First-principles data

Q: What does RPBE give for diffusion of the interstitial N along the coincidence interface of tetragonal MoSi2(110) with β-Si3N4(0001) (3:1 surface unit cells, twist angle 29.9°, in-plane strain in Si3N4 of 3.1% and 2.8%) (remark: the same calculation in r2SCAN missed its lab check; an idealized interface)?
A: The migration barrier (along [-111]) is 2.07 eV, the migration barrier (in the plane, perpendicular to [-111]) is 2.07 eV, the migration barrier in the easiest direction minus the bulk's is 1.21 eV and the migration barrier in the easiest direction minus the bulk's, plus the segregation energy is -2.69 eV.

Task: estimate the RPBE on r2SCAN geometries result for Ca diffusion by exchange with a vacancy in AuAl2 (Fm-3m) (Al-site substitutional–vacancy pair, vacancy also on the Al site) (remark: not checked against measurements; activation energies built on it missed their lab check).
Answer: migration barrier (in all three dimensions) 1.12 eV and top of the highest hop in which the guest moves (above the lowest guest-vacancy pair) 1.12 eV

Task: estimate the PBEsol on r2SCAN geometries result for Cr diffusing interstitially in Zr (P63/mmc) (remark: not checked against measurements; activation energies built on it missed their lab check).
Answer: migration barrier (along [001]) 0.14 eV

Task: estimate the hybrid DFT (HSE06) result for Ar diffusing interstitially in bromellite (BeO) (path: the lowest for long-range travel, charge 0) (remark: not checked against measurements).
Answer: migration barrier 1.23 eV

Task: estimate the PBEsol on r2SCAN geometries result for Ti diffusing interstitially in Ni3Si (Pm-3m) (remark: not checked against measurements).
Answer: migration barrier (in all three dimensions) 1.46 eV, solution energy at the highest saddle (against bulk Ti) 4.63 eV, energy of the true interstitial above the lowest form, where it takes a host atom's site 1.35 eV and migration barrier as a true interstitial, never resting on a host atom's site 1.53 eV

Q: What does RPBE give for diffusion of the pair of substitutional S and a vacancy on Sc sites along the Σ5 (210)[001] symmetric tilt grain boundary in L12 Al3Sc (remark: not checked against measurements; a path might leave an antisite behind; a lower path may exist)?
A: The migration barrier (along [1-20]) is 1.94 eV.

Task: estimate the RPBE on r2SCAN geometries result for Ga diffusing interstitially in Ti5Si3 (P63/mcm) (remark: not checked against measurements).
Answer: migration barrier (along [001]) 1.96 eV, upper bound on the migration barrier (in all three dimensions) 4.39 eV, solution energy at the highest saddle (against bulk Ga) 2.48 eV, energy of the true interstitial above the lowest form, where it takes a host atom's site 0.23 eV and migration barrier as a true interstitial, never resting on a host atom's site 1.73 eV

Q: What does DFT (PBEsol) give for diffusion of the pair of substitutional Mg and a vacancy on Si sites along the (112)[1-10] symmetric tilt grain boundary in C11b MoSi2 (remark: not checked against measurements)?
A: The migration barrier (along [1-10]) is 2.22 eV, the migration barrier (along [11-1]) is 3.37 eV, the migration barrier in the easiest direction minus the bulk's is 1.39 eV and the migration barrier in the easiest direction minus the bulk's, plus the segregation energy is -1.05 eV.

Task: estimate the DFT (r2SCAN) result for Ag diffusion by exchange with a vacancy in V2AlC (P63/mmc) (Al-site substitutional–vacancy pair, vacancy also on the Al site) (remark: not checked against measurements; activation energies built on it missed their lab check).
Answer: migration barrier (within the (001) plane) 0.82 eV and top of the highest hop in which the guest moves (above the lowest guest-vacancy pair) 0.74 eV

Q: What does DFT (r2SCAN) give for Mn diffusing interstitially in NbC (Fm-3m) (remark: not checked against measurements)?
A: The migration barrier (in all three dimensions) is 1.88 eV and the solution energy at the highest saddle (against bulk Mn) is 6.83 eV.

Task: estimate the RPBE result for a single titanium atom adsorbed on the Si-terminated (011) facet of TiSi2 in the C54 phase (top atoms shifted to the lowest form found in the cut's own cell, with a the shortest axis and c the longest) (remark: the same calculation in r2SCAN missed its lab check on pure metals' adatoms; its lowest form is Si vacancy plus Si adatom plus Ti adatom; a lower path may exist; a lower form of the defect may exist; uses lower magnetic states in which it wasn't relaxed; this form of the face wouldn't be stable in equilibrium).
Answer: migration barrier (along [-100]) 1.37 eV, activation energy of diffusion, formation plus migration (along [-100], stoichiometric crystal at 300 °C) 1.67 eV, saddle-point energy relative to the unreconstructed defect (along [-100]) 1.13 eV, migration barrier (across [-100]) 1.37 eV, activation energy of diffusion, formation plus migration (across [-100], stoichiometric crystal at 300 °C) 1.67 eV and migration barrier counted from the lowest metastable state on its path (across [-100]) 1.13 eV

Task: estimate the DFT (r2SCAN) result for Os diffusion by exchange with a vacancy in Mo (Im-3m) (Mo-site substitutional–vacancy pair, vacancy also on the Mo site) (remark: not checked against measurements).
Answer: migration barrier (in all three dimensions) 1.43 eV, top of the highest hop in which the guest moves (above the lowest guest-vacancy pair) 1.43 eV and solute-vacancy binding energy (positive if they attract) 0.42 eV